First-principles data

HISS predicts that ScYAs2O8 in I-4m2 (remark: doubtful) has an orientationally averaged effective hole mass (harmonic average) of 2.727 m_e.
HISS predicts that Hg3CdSSe3 in Pm has an orientationally averaged effective hole mass (harmonic average) of 0.165 m_e and a formation energy referenced to the Pm phases of Cd4SSe3 and Hg4SSe3 of -0.418 meV per atom.
DFT-r2SCAN predicts that GaCuSiSe4 in I-4 has an orientationally averaged effective hole mass (harmonic average) of 0.463 m_e.
DFT-r2SCAN gives Rb2AsOF5 in I4mm (remark: doubtful) an orientationally averaged effective hole mass (harmonic average) of 4.182 m_e.
DFT-r2SCAN gives HfZnCu2S4 in I-42m (remark: doubtful) an orientationally averaged effective hole mass (harmonic average) of 1.795 m_e.
AK13 gives IrBaCsH6 in F-43m (remark: doubtful) an orientationally averaged effective hole mass (harmonic average) of 8.259 m_e.
rev-vdW-DF2 predicts that CdNa2SiS3Te in Cm has an orientationally averaged effective hole mass (harmonic average) of 1.005 m_e.
DFT-r2SCAN predicts that Zn2Cd4SeTe5 in P3m1 has an orientationally averaged effective hole mass (harmonic average) of 0.245 m_e.